r2SCAN+rVV10 run on EuICl [Pmmn] finished: enthalpy of formation = -2.22 eV atom⁻¹